Computed values

With r2SCAN+rVV10, we obtain for a surface Co atom (bonded to 9 Co, and to C and S of the adsorbate; 0.3 Å above the adsorbate-free surface's top heavy atom) beside reacted thiophene (rearranged) on bare Co(0001) (coverage 1.19 per nm²) (remark: other products may be lower) a shortest bond length Co-Co of 2.41 Å, a longest bond length Co-Co of 2.62 Å, a bond length Co-C (to the adsorbate) of 1.96 Å and a bond length Co-S (to the adsorbate) of 2.25 Å.